wurtzite AlN [P63mc], Li on Al's site next to Zn on Al's site, charge -1, spin 1, about Cs symmetry, nucleus: Li with 4 N at 1.92 to 2.23 Å, part of the defect, 2.23 Å from the atom with the most spin by HSE06 -> ⁷Li A-tensor eigenvalue with the smallest absolute value 0.89 MHz, intermediate-magnitude principal component of the ⁷Li HFC tensor -1.72 MHz, ⁷Li A-tensor eigenvalue with the largest absolute value -5.68 MHz